Q: What does r²SCAN give for CsRbGa2As2O7 (#44)?
A: The VB1–VB2 splitting is 0.39 eV.

Task: estimate the r²SCAN result for maricite-type AgMgVO4.
Answer: VB1–VB2 splitting 0.00 eV

Q: What does r²SCAN give for NaBa3Y3Si6O20 (#40)?
A: The VB1–VB2 splitting is 0.00 eV.

Q: What does r²SCAN give for KTe3O6F (#148)?
A: The VB1–VB2 splitting is 0.29 eV.

Q: What does r²SCAN give for Zn2Te3O8 (C2/c)?
A: The VB1–VB2 splitting is 0.00 eV.

Q: What does r²SCAN give for Sr5W3O14 (#9)?
A: The VB1–VB2 splitting is 0.00 eV.

Q: What does r²SCAN give for YAu3F12 (#167)?
A: The VB1–VB2 splitting is 0.00 eV.

Task: estimate the r²SCAN result for Ba3CaF8 (I4/mmm).
Answer: VB1–VB2 splitting 0.00 eV

Q: What does r2SCAN+rVV10 give for C16H16N2O5S (#4)?
A: The VB1–VB2 splitting is 0.00 eV.

Task: estimate the r²SCAN result for CaZnHf2N4 (Cmcm).
Answer: VB1–VB2 splitting 0.01 eV

Task: estimate the r2SCAN+rVV10 result for C2H5O6P (P21/c).
Answer: VB1–VB2 splitting 0.00 eV

Q: What does r2SCAN+rVV10 give for Er6NiI10 (P-1)?
A: The VB1–VB2 splitting is 0.09 eV.

Q: What does r²SCAN give for CsNH2SO3 (cesium sulfamate) (#14)?
A: The VB1–VB2 splitting is 0.00 eV.

Q: What does r²SCAN give for BiTaO4 (bismuth tantalate) (#52)?
A: The VB1–VB2 splitting is 0.00 eV.

Q: What does r²SCAN give for SrTaAsO6 (P312)?
A: The VB1–VB2 splitting is 0.00 eV.

Q: What does r²SCAN give for Rb2KMg2H7 (#139)?
A: The VB1–VB2 splitting is 0.18 eV.

Task: estimate the r²SCAN result for Na3ThF7 (#8).
Answer: VB1–VB2 splitting 0.01 eV

Q: What does r2SCAN+rVV10 give for Cs2CeAg2S4 (#12)?
A: The VB1–VB2 splitting is 0.17 eV.

Task: estimate the r²SCAN result for HfTi2O6 (#12).
Answer: VB1–VB2 splitting 0.20 eV

Q: What does r²SCAN give for Na3Sr2SbO6 (#12)?
A: The VB1–VB2 splitting is 0.09 eV.

Q: What does r²SCAN give for half-Heusler HoPdSb?
A: The VB1–VB2 splitting is 0.00 eV.

Task: estimate the r2SCAN+rVV10 result for C12H11N3O2 (#2).
Answer: VB1–VB2 splitting 0.00 eV

Task: estimate the r²SCAN result for CsAu(NH3) (#15).
Answer: VB1–VB2 splitting 0.93 eV

Q: What does r2SCAN+rVV10 give for CsNa2Pb2Br7 (#139)?
A: The VB1–VB2 splitting is 0.30 eV.

Q: What does r²SCAN give for SrCaCd2O4 (Cmmm)?
A: The VB1–VB2 splitting is 0.18 eV.

Q: What does r2SCAN+rVV10 give for C7H6ClFN2S (#2)?
A: The VB1–VB2 splitting is 0.02 eV.

Q: What does r2SCAN+rVV10 give for C5H5N5O2 (#2)?
A: The VB1–VB2 splitting is 0.06 eV.

Task: estimate the r2SCAN+rVV10 result for Au(H5O2)(NO3)4·H2O (#15).
Answer: VB1–VB2 splitting 0.00 eV

Q: What does r2SCAN+rVV10 give for KLi2I3 (#115)?
A: The VB1–VB2 splitting is 0.01 eV.

Q: What does r²SCAN give for Er2Te4O11 (C2/c)?
A: The VB1–VB2 splitting is 0.12 eV.

Q: What does r2SCAN+rVV10 give for C13H12ClNO3S (#2)?
A: The VB1–VB2 splitting is 0.05 eV.

Q: What does r2SCAN+rVV10 give for CsRbY2S4 (#187)?
A: The VB1–VB2 splitting is 0.00 eV.